First-principles data

| Formula | Space group | System | Functional | Remark | E_rel (reference: C2/m ordering, 33% unlike pairs) [meV/atom] |
|---|---|---|---|---|---|
| HfZrS4 | P-1 | - | PET-OMat-S+D3(BJ) (machine-learned potential) | - | 0.394 |
| Ta2Nb5C7 | No. 12 | C2/m order with 38% unlike pairs | TPSS | doubtful: it includes the strain energy of another functional's geometry | -0.647 |